Calculated properties

| formula | space group | system | functional | remark | result |
|---|---|---|---|---|---|
| Al4GaAsSb4 | #160 | +3% equibiaxial strain in (0001), other strain components zero | PBEsol | - | lowest ω_opt(Γ) (< 0 if imaginary) 37.29 cm-1 |
| Al2InSc2N5 | #166 | - | PET-MAD-S 1.6 (machine-learned potential) | - | lowest ω_opt(Γ) (< 0 if imaginary) 105.7 cm-1; lattice thermal conductivity perpendicular to the c axis at 300 K 11.35 W/mK |
| Al3Ag2Sr | #191 | - | PBEsol | - | lowest ω_opt(Γ) (< 0 if imaginary) 97.76 cm-1; phonon-limited in-plane resistivity ρ_ab at 300 K 13.48 uOhm cm; 300 K lattice-scattering resistivity along c 8.739 uOhm cm; dimensionless electron–phonon coupling λ_el-ph 0.299; electron mean free path at 300 K 15.12 nm |
| InIr2Y2 | #71 | under biaxial strain of +3% in the (100) plane | r2SCAN | - | lowest ω_opt(Γ) (< 0 if imaginary) 79.14 cm-1 |
| Ga2In3N5 | #44 | - | PET-MAD-S 1.6 (machine-learned potential) | - | lowest ω_opt(Γ) (< 0 if imaginary) 83.16 cm-1; κ_l,avg (300 K) 57.46 W/mK; κ_l,avg (300 K, no isotope scattering) 59.49 W/mK |
| GeSnS3Se | Pm | - | rVV10 | - | lowest ω_opt(Γ) (< 0 if imaginary) 73.80 cm-1 |
| MgLu3O | Pm-3m | - | r2SCAN | - | lowest ω_opt(Γ) (< 0 if imaginary) 101.6 cm-1 |
| SnMgO3 | #11 | same cell size and shape as MgGeO3 | r²SCAN+D3(BJ) | - | lowest ω_opt(Γ) (< 0 if imaginary) -40.22 cm-1 |
| YCu | P63/mmc | - | HSE06 | - | lowest ω_opt(Γ) (< 0 if imaginary) 12.28 cm-1 |
| Ti2MoHfS8 | #156 | - | rVV10 | - | lowest ω_opt(Γ) (< 0 if imaginary) 22.51 cm-1 |
| Pt2Co3Fe | #10 | - | r2SCAN | doubtful: the cells may differ in a second way, such as a distortion that only some of them made, so their differences needn't come from the stated change | lowest ω_opt(Γ) (< 0 if imaginary) 73.96 cm-1 |
| Sc2SeTe2 | #166 | applied [1-100]–[11-20] shear of +1.5% | rVV10 | - | lowest ω_opt(Γ) (< 0 if imaginary) 50.29 cm-1 |
| AlCuPdIr | #216 | -0.5% axial strain in the [110] direction | MACE-MPA-0 (machine-learned potential) | - | lowest ω_opt(Γ) (< 0 if imaginary) 139.7 cm-1 |
| PdAl2F6 | Fm-3m | on the lattice of PdTl2F6 | r2SCAN | - | lowest ω_opt(Γ) (< 0 if imaginary) -88.67 cm-1; extraordinary minus ordinary refractive index 0.000 |
| TaGeSe2 | P-6m2 | - | PBEsol | - | lowest ω_opt(Γ) (< 0 if imaginary) 43.03 cm-1 |
| Ag2CaGe2 | #139 | +2% axial strain in the [110] direction | r2SCAN | - | lowest ω_opt(Γ) (< 0 if imaginary) 57.07 cm-1 |
| MgCdHg4Te6 | P3m1 | +1.5% biaxial strain in the (0001) plane | PET-OMat-S (machine-learned potential) | - | lowest ω_opt(Γ) (< 0 if imaginary) 16.10 cm-1 |
| RuLaBa2O6 | #148 | +2% axial strain in the [11-20] direction | PET-OMat-S (machine-learned potential) | not the ground state | lowest ω_opt(Γ) (< 0 if imaginary) 36.10 cm-1 |
| Bi2O2S | #58 | +1% uniaxial deformation along [001], cell otherwise fixed | PET-MAD-S 1.6 (machine-learned potential) | - | lowest ω_opt(Γ) (< 0 if imaginary) 13.15 cm-1 |
| CuSrSb | #187 | - | MACE-MPA-0 (machine-learned potential) | - | lowest ω_opt(Γ) (< 0 if imaginary) 83.72 cm-1 |
| In2PAs | #160 | under biaxial strain of +1% in the (0001) plane | PET-OMat-S (machine-learned potential) | - | lowest ω_opt(Γ) (< 0 if imaginary) 37.30 cm-1 |
| chalcopyrite ZnGeP2 | - | under biaxial strain of +0.5% in the (110) plane | HSE06 | - | lowest ω_opt(Γ) (< 0 if imaginary) 100.5 cm-1 |
| Cd4SSe2Te | #25 | - | PBEsol | - | lowest ω_opt(Γ) (< 0 if imaginary) 31.51 cm-1; κ_l,avg (300 K) 4.239 W/mK; κ_l,avg (300 K, no isotope scattering) 4.295 W/mK |
| TaLaBa2S6 | #148 | - | HSE06 | - | lowest ω_opt(Γ) (< 0 if imaginary) 46.81 cm-1 |
| Ni2In-type CoMnGe | - | under biaxial strain of +0.8% in the (10-10) plane | r2SCAN | - | lowest ω_opt(Γ) (< 0 if imaginary) -89.95 cm-1 |
| InSbO4 | #63 | same cell size and shape as InAsO4 | r2SCAN | - | lowest ω_opt(Γ) (< 0 if imaginary) 94.32 cm-1 |
| Al4Ga4TeSe7 | #156 | +2% uniaxial deformation along [11-20], cell otherwise fixed | PET-MAD-S 1.6+D3(BJ) (machine-learned potential) | - | lowest ω_opt(Γ) (< 0 if imaginary) 11.45 cm-1 |
| Ni4Fe | #71 | under biaxial strain of +3% in the (100) plane | EAM (force field) | - | lowest ω_opt(Γ) (< 0 if imaginary) 89.29 cm-1 |
| Ba3OS2 | #164 | +0.8% axial strain in the [1-100] direction | r2SCAN | - | lowest ω_opt(Γ) (< 0 if imaginary) 53.64 cm-1 |
| Sn4NiPd | #123 | at a pressure of 4 GPa | r2SCAN | - | lowest ω_opt(Γ) (< 0 if imaginary) 81.24 cm-1 |
| AlGaZnSeTe3 | #1 | - | r2SCAN | - | lowest ω_opt(Γ) (< 0 if imaginary) 65.16 cm-1 |
| Ga5In3P2As6 | #160 | under biaxial strain of -0.8% in the (0001) plane | r2SCAN | - | lowest ω_opt(Γ) (< 0 if imaginary) 27.11 cm-1 |